Simulation summary

With HSE, we obtain for CuAlSi₂N₄ in Pc a calculated band gap of 3.86 eV.